Computed values

rev-vdW-DF2 gives SiH2I2 adsorbed on the Br-precovered Si-terminated C54-TiSi2(111) surface (8.8 Br/nm²) (slab area 1.36 × 10⁻¹⁴ cm² per cell) (remark: the surface itself rearranges; the layer rearranges into a lower form than its reference; the layer has a lower arrangement that the search missed; the search may have missed a lower arrangement of the layer; may include a further rebuilding of the surface; the layer is metastable) a maximum I-Si bond length within the adsorbate of 2.46 angstrom and an adsorbate Si–H bond length of 1.49 angstrom.